[hybrid DFT (HSE06)] (001)-oriented BiF2Cl surface in Cmcm, orthorhombic, 14.3 Å thick film: ionization potential = 8.88 eV
[r2SCAN+SOC] (10-10)-oriented ScPd6Sn2 surface in P-62m, hexagonal, 19.4 Å thick film (remark: doubtful: it includes the strain energy of another functional's geometry): surface energy γ = 1.22 J/m^2
[HSEsol] Ca2Pd3Au in R-3m, rhombohedral, neutral carbon in an interstitial position, supercell size: 24 atoms: DOS near E_F (about ±0.4 eV) = 0.287 states/eV per atom
[DFT (PBEsol)] Hf3Ru2Ir in P4/mmm, tetragonal: lowest zone-center optical phonon frequency (negative if imaginary) = 71.17 cm^-1
[MACE-MPA-0 (machine-learned potential)] MgCd3TeSe3 in P1: volume = 31.2 Å^3/atom
[HSEsol] InSbSe3, two-dimensional crystal (remark: doubtful): E_vac − E_CBM = 4.42 eV
[rSCAN] MgAg2GeO4 in I-4 (remark: doubtful: it includes the strain energy of another functional's geometry): formation energy per atom = -1.52 eV per atom
[MGGAC] brownmillerite Ca2Al2O5, mercury substitutional on aluminum (4-fold site), 1-in-8 replacement (remark: doubtful: the moment doesn't fit the electron count, so bands are partly filled on this k-mesh): total magnetization of the cell = 0.777 μ_B, max. atomic spin moment m_s = 0.119 μ_B
[N12] HfTi3Ge2Si6 in C2, neutral Ge vacancy (10-fold site), 36-atom cell: DOS near E_F (about ±0.4 eV) = 0.457 states/eV per atom
[TASK] BaCrO4 in Cmcm, (001) surface, 7.9 Å film: ionization potential = 7.18 eV
[hybrid DFT (HSE06)] Ga4P2AsSb in Pm, monoclinic, silicon substitutional on arsenic, 1-in-4 replacement (remark: doubtful): substitution energy E_sub = 1.55 eV
[HISS+SOC] (010)-oriented Cs2Cd2OSe2 surface in C2/m, monoclinic, 4.3 Å thick film: calculated smallest direct gap = 2.633 eV
[DFT (r2SCAN)] β-MoB in Cmcm, (100) surface, 9.4 Å film: DOS near E_F (about ±0.2 eV) = 0.514 states/eV per atom
[DFT (PBEsol)] La2Pt8NiPd in P-6m2, hexagonal: longitudinal wave velocity of the polycrystalline aggregate = 4.414 km s⁻¹, v_t (polycrystal) = 2.277 km s⁻¹, Debye temperature from elastic constants = 290.6 K
[DFT (r2SCAN)] MgRh2NiC in P4/mmm, tetragonal, ruthenium substitutional on rhodium, 1-in-12 replacement: DOS near E_F (about ±0.4 eV) = 0.479 states/eV per atom
[hybrid DFT (HSE06)] Zn2CdTe3 in Cmc2_1, orthorhombic, indium substitutional on zinc, 25% In doping: calculated maximum gap around the Fermi energy = 1.156 eV, calculated HOMO-LUMO energy gap ΔE_HL = 0.000 eV
[rMS-RPBEl] Cd5STe2Se2 in Cm, monoclinic (remark: doubtful: it includes the strain energy of another functional's geometry): formation energy per atom = -0.33 eV per atom
[AM05] Al6Ge5 in R-3c, rhombohedral, ruthenium substitutional on aluminum, 1-in-24 replacement (remark: doubtful: it includes the strain energy of another functional's geometry): substitution energy E_sub = 0.70 eV
[DFT (r2SCAN)] Hf5FeSb2 in C2/c, Zn substituting for Fe, 1 in 4: DOS near E_F (about ±0.4 eV) = 0.820 states/eV per atom
[DFT (r2SCAN)] InGaZnO4 in R3m, rhombohedral, lead substitutional on indium, 1-in-4 replacement: unit-cell parameter a = 3.343 Å, c-axis lattice parameter = 25.84 Å, avg. dopant–NN distance (6 neighbors) = 2.310 Å, volumetric strain based on volume per atom = 2.259 %
[hybrid DFT (HSE06)] TaNb3W4 in Pmmm, orthorhombic, molybdenum substitutional on tungsten (next to 8 Nb), 12.5% Mo doping: DOS near E_F (about ±0.4 eV) = 0.609 states/eV per atom
[HISS] Ta3TiVC5 in R3m, rhombohedral, neutral carbon-site vacancy (site 3 of 5), supercell size: 40 atoms: DOS near E_F (about ±0.4 eV) = 0.255 states/eV per atom
[r2SCAN+D4] N2S3Cl2, two-dimensional crystal (remark: doubtful): E_vac − E_CBM = 4.56 eV
[DFT (LDA)] La2Cr2C3 in C2/m, monoclinic, copper substitutional on chromium, 1-in-8 replacement (remark: doubtful: it includes the strain energy of another functional's geometry): substitution energy E_sub = 1.51 eV
[HSEsol] Si5C3 in P3m1, trigonal, neutral carbon interstitial, supercell size: 32 atoms: DOS near E_F (about ±0.4 eV) = 0.109 states/eV per atom
[DFT (r2SCAN)] MnCo2Ga4 in P4/mmm, tetragonal, neutral manganese-site vacancy, vs. pure elements, 28 atoms/cell (remark: doubtful): E_f = 0.74 eV
[hybrid DFT (HSE06)] NaNdSe2 in R-3m, rhombohedral: max. atomic spin moment m_s = 2.995 μ_B
[DFT (PBEsol)] InGa7P5As3 in Cm, monoclinic: calculated maximum gap around the Fermi energy = 0.978 eV, calculated HOMO-LUMO energy gap ΔE_HL = 0.978 eV
[DFT (PBEsol)] PtPd5Ag4 in P4/mmm, tetragonal: incompressibility = 171 GPa
[DFT (r2SCAN)] hexagonal Ga2S3, tellurium substitutional on gallium (site 1 of 2), 1-in-12 replacement: unit-cell parameter a = 6.588 Å, c-axis lattice parameter = 18.14 Å, avg. dopant–NN distance (4 neighbors) = 2.745 Å, volumetric strain based on volume per atom = 3.634 %
[DFT (r2SCAN)] Nb4VC5 in C2/m, (110) surface, 8.8 Å film: WF = 3.50 eV
[TASK] (010)-oriented Al3PAs2 surface in Cmc2_1, orthorhombic, 10.3 Å thick film: E_vac − E_CBM = 3.19 eV